Calculated properties

## La2FeAlO6 [R-3], neutral Al antisite on the Fe site (AlFe), simulation box of 40 atoms
PBEsol results
remark: not the ground state
total spin magnetic moment of the cell: 15 μ_B
max. atomic spin moment m_s: 3.879 μ_B

## Fe2ZrO5 [Cmcm], neutral vacancy on the O sublattice (VO) (next to 2 Fe and 2 Zr), simulation box of 48 atoms
r2SCAN results
remark: doubtful: the run may have ended in a false, metastable or unconverged electronic or spin state
total spin magnetic moment of the cell: 0.182 μ_B

## In5Ga3Se5S3 [P3m1], neutral vacancy on the In sublattice (VIn) (site 4 of 5), simulation box of 48 atoms
rVV10 results
remark: doubtful: the moment doesn't fit the electron count, so bands are partly filled on this k-mesh
total spin magnetic moment of the cell: 0.624 μ_B
max. atomic spin moment m_s: 0.051 μ_B

## Zn2SiO4 [I-42d], Mn incorporated on the Si sublattice (MnSi), sublattice concentration 1/4
BEEF-vdW results
total spin magnetic moment of the cell: 2.999 μ_B
max. atomic spin moment m_s: 2.593 μ_B

## hexagonal GdInO3, F incorporated on the O sublattice (FO) (site 4 of 4), sublattice concentration 1/18
r2SCAN results
remark: doubtful
total spin magnetic moment of the cell: 41.94 μ_B
max. atomic spin moment m_s: 6.927 μ_B

## TiHf2NbO8 [P1], neutral vacancy on the Hf sublattice (VHf) (site 2 of 2), simulation box of 36 atoms
HISS results
total spin magnetic moment of the cell: 1 μ_B
max. atomic spin moment m_s: 0.708 μ_B

## RbHgBiBr6 [P312], neutral interstitial F (F_i), simulation box of 27 atoms
SCAN+rVV10 results
total spin magnetic moment of the cell: 1 μ_B
max. atomic spin moment m_s: 0.278 μ_B

## CaInAlS4 [Cmcm], neutral Ca antisite on the In site (CaIn), simulation box of 28 atoms
TM results
remark: doubtful
total spin magnetic moment of the cell: 0.333 μ_B
max. atomic spin moment m_s: 0.092 μ_B

## Ba5Ta4O15 [P-3m1], Re incorporated on the Ta sublattice (ReTa) (3-fold site), sublattice concentration 1/4
LDA results
remark: doubtful: the moment doesn't fit the electron count, so bands are partly filled on this k-mesh
total spin magnetic moment of the cell: 1.874 μ_B
max. atomic spin moment m_s: 1.055 μ_B

## ordered In0.5Ga0.5Se [P-6m2], Sn incorporated on the Ga sublattice (SnGa) (next to 1 In and 3 Se), sublattice concentration 1/12
GAM results
remark: doubtful
total spin magnetic moment of the cell: 0.334 μ_B
max. atomic spin moment m_s: 0.058 μ_B

## CuZnP2O7 [C2], neutral Cu-on-P antisite, 33-atom cell
PBEsol results
total spin magnetic moment of the cell: 3 μ_B
max. atomic spin moment m_s: 0.734 μ_B

## Cs2TlAs [P21/m], Hg incorporated on the Tl sublattice (HgTl), 25% Hg doping
N12-SX results
remark: doubtful: a missing or small moment may come from starting with too little spin, or none
total spin magnetic moment of the cell: 0.000 μ_B
max. atomic spin moment m_s: 0.000 μ_B

## FrInO2 [I-42d], neutral Fr vacancy, 32-atom cell
SOGGA results
total spin magnetic moment of the cell: 0.997 μ_B
max. atomic spin moment m_s: 0.055 μ_B

## chalcopyrite CuGaSe2 [I-42d], W substituting for Ga, 1 in 8
AK13 results
total spin magnetic moment of the cell: 1 μ_B
max. atomic spin moment m_s: 0.858 μ_B

## double perovskite Ba2MgTeO6, Ta incorporated on the Te sublattice (TaTe), sublattice concentration 1/4
SCAN+rVV10 results
remark: doubtful
total spin magnetic moment of the cell: 0.330 μ_B
max. atomic spin moment m_s: 0.026 μ_B

## Ba2LaRuO6 [P-1], Si incorporated on the Ru sublattice (SiRu), sublattice concentration 1/4
BLYP results
remark: not the ground state
total spin magnetic moment of the cell: 8 μ_B
max. atomic spin moment m_s: 1.706 μ_B